First-principles data

sodium niobium oxide (NaNbO3) (Pna2_1, orthorhombic), (001)-oriented surface
functional: r2SCAN meta-GGA
E_surf: 0.85 J/m^2

SrInBi intermetallic (Pnma, orthorhombic), (102)-oriented surface
functional: r²SCAN+rVV10
E_surf: 0.62 J/m^2

ZrAl31Bi16Sb16 (C2), (11-1) surface
functional: r²SCAN+rVV10
E_surf: 0.64 J/m^2

strontium lanthanum oxide (Sr2La2O5) (Cmcm, orthorhombic), (001)-oriented surface
functional: r²SCAN+rVV10
E_surf: 0.98 J/m^2

PbMo6S8 (R-3), (11-20) surface
functional: r2SCAN meta-GGA
E_surf: 0.50 J/m^2

lithium mercury iodide (LiHgI3) (Cmc2_1, orthorhombic), (150)-oriented surface
functional: r²SCAN+rVV10
remark: perhaps lowered by a distortion
E_surf: 0.21 J/m^2

calcium aluminum oxide (Ca6Al2O) (C2/m, monoclinic), (31-1)-oriented surface
functional: r²SCAN+rVV10
E_surf: 0.69 J/m^2

La2Cu2Sn (Cmmm), (061) surface
functional: r2SCAN meta-GGA
E_surf: 0.93 J/m^2

La3SbO3(100) slab (C2/m, monoclinic)
functional: r2SCAN meta-GGA
E_surf: 0.62 J/m^2

BiSbTeSe2(11-20) slab (R3m, rhombohedral)
functional: r²SCAN+rVV10
E_surf: 0.52 J/m^2

ordered KTe0.5Se1.5(102) slab (P2_1/c, monoclinic)
functional: r²SCAN+rVV10
E_surf: 0.23 J/m^2

copper germanide (Cu7Ge) (P2_1/m, monoclinic), (20-1)-oriented surface
functional: r2SCAN meta-GGA
E_surf: 1.39 J/m^2

cesium indium arsenide (Cs3InAs2) (Ibam, orthorhombic), (141)-oriented surface
functional: r²SCAN+rVV10
remark: perhaps lowered by a distortion
E_surf: 0.29 J/m^2

BiCuS2 (Pnma), (001) surface
functional: r²SCAN+rVV10
E_surf: 0.40 J/m^2

Ga3AsTe3(001) slab (Cm, monoclinic)
functional: r²SCAN+rVV10
E_surf: 0.52 J/m^2

calcium magnesium hydride (Ca4Mg3H14) (P-62m, hexagonal), (0001)-oriented surface
functional: r2SCAN meta-GGA
E_surf: 0.71 J/m^2